First-principles data

When cubic In₃(PO₄)₂ (I4̄3d) is calculated with r2SCAN, the low-frequency dielectric constant is 24.
When hexagonal Cs₃W₂Cl₉ (P6₃/mmc) is calculated with r²SCAN+U+rVV10 and HSE06, the low-frequency dielectric constant is 5.
When orthorhombic BaZn₂O₃ (Immm) is calculated with r2SCAN, the low-frequency dielectric constant is 24.
We ran r2SCAN on Mg3SeS2 (Cc) and found that its low-frequency dielectric constant is 6.
When tetragonal B₂SeS₂ (I4₁md) is calculated with r2SCAN, the low-frequency dielectric constant is 7.
We ran r²SCAN and r²SCAN+rVV10 on Na2ZnBr4 (Pnma) and found that its low-frequency dielectric constant is 5.
We ran r²SCAN and r²SCAN+rVV10 on Ba5CrN5 (C2/m) and found that its low-frequency dielectric constant is 22.
When rhombohedral PrZnPO is calculated with r2SCAN, the low-frequency dielectric constant is 18.
When BaLaAgO3 (P21/m) is calculated with r2SCAN, the low-frequency dielectric constant is 15.
When cubic Ru₂ZrSi (Fm3̄m) is calculated with r2SCAN, the low-frequency dielectric constant is 57.
We ran r2SCAN on monoclinic CaY₂PtO₆ (P2₁/c) and found that its low-frequency dielectric constant is 20.
When triclinic Na₄GeO₄ (P1̄) is calculated with r2SCAN, the low-frequency dielectric constant is 6.
When trigonal Ba₃ZrSn₂O₉ (P3̄m1) is calculated with r2SCAN, the low-frequency dielectric constant is 22.
We ran r²SCAN and r²SCAN+rVV10 on CsLuS2 (P63/mmc) and found that its low-frequency dielectric constant is 11.
We ran r2SCAN on cubic In₇GeIrO₈ (F4̄3m) and found that its low-frequency dielectric constant is 16.
We ran r²SCAN+U and HSE06 on trigonal SrV₂F₆ (P3̄1m) and found that its low-frequency dielectric constant is 5.
When Cu2BeGeS4 (I-42m) is calculated with r2SCAN, the low-frequency dielectric constant is 10.
We ran r²SCAN and r²SCAN+rVV10 on tetragonal Rb₂CdCl₄ (I4/mmm) and found that its low-frequency dielectric constant is 9.
We ran r²SCAN+U and HSE06 on triclinic Cr₂Ti₄O₁₁ (P1̄) and found that its low-frequency dielectric constant is 48.
We ran r2SCAN on hexagonal KLiBeF₄ (P6₃) and found that its low-frequency dielectric constant is 5.
When monoclinic Ba₂Bi₂O₂Te₃ (C2/m) is calculated with r²SCAN and r²SCAN+rVV10, the low-frequency dielectric constant is 37.
We ran r²SCAN and r²SCAN+rVV10 on rhombohedral PtS₂ (R3̄m) and found that its low-frequency dielectric constant is 14.
When monoclinic SrAl₂O₄ (P2₁) is calculated with r2SCAN, the low-frequency dielectric constant is 9.
We ran r2SCAN on monoclinic K₃La(AsO₄)₂ (P2₁) and found that its low-frequency dielectric constant is 11.
We ran r2SCAN on orthorhombic Zn₃CrN₄ (Pmn2₁) and found that its low-frequency dielectric constant is 17.
We ran r2SCAN on monoclinic LaCO (C2/m) and found that its low-frequency dielectric constant is 14.
When GaP is calculated with r2SCAN, the low-frequency dielectric constant is 11. Measurements on it find a static permittivity of 10.7 (table mostly at 300 K).
When hexagonal Rb₂ThF₆ (P6̄2m) is calculated with r2SCAN, the low-frequency dielectric constant is 8.
We ran r2SCAN on orthorhombic ZnScRhO₄ (Imma) and found that its low-frequency dielectric constant is 13.
When monoclinic GaPSe₄ (P2₁/c) is calculated with r²SCAN and r²SCAN+rVV10, the low-frequency dielectric constant is 8.
When orthorhombic Ba₄Mn₃O₇(BO₃) (Amm2) is calculated with r²SCAN+U and HSE06, the low-frequency dielectric constant is 18.
We ran r2SCAN on triclinic Ca₂Mg(PO₄)₂·2H₂O (P1̄) and found that its low-frequency dielectric constant is 8.